Computed values

| Formula | Symmetry | System | Method | Remark | Surface energy [J/m2] |
|---|---|---|---|---|---|
| Cr$_3$Ir$_4$MoO$_{20}$ | No. 1 | (101) slab | DFT-r2SCAN | - | 0.95 |
| Tl$_2$W$_2$O$_7$ | No. 14 | (010) slab | DFT-r2SCAN | - | 0.17 |
| CdTiN$_2$ | No. 141 | (100) slab | DFT-r2SCAN | - | 0.38 |
| InVO4 | Cmcm | (010) surface | DFT-r2SCAN | - | 0.87 |
| Sc$_3$HfIrPt$_3$BiSb$_3$ | No. 160 | (01$\bar{1}$1) slab | DFT-r2SCAN | may be polar | 1.55 |
| Ga2V5S8 | P1 | (012) surface | DFT-r2SCAN | - | 0.68 |
| CdMnGeO$_4$ | No. 62 | (100) slab | r²SCAN+U+rVV10 | - | 1.05 |
| WRh | No. 51 | (011) slab | DFT-r2SCAN | - | 2.81 |
| boron monoselenide | No. 166 | (0001) slab | r²SCAN+rVV10 | - | 0.15 |
| nickel ditelluride | No. 58 | (210) slab, ISPIN = 1 | r²SCAN+rVV10 | - | 0.41 |
| Heusler Co$_2$MnSi | No. 225 | (111) slab | DFT-r2SCAN | - | 2.81 |
| Zn2SnSbAsTe | P3m1 | (10-10) surface | r²SCAN+rVV10 | - | 0.60 |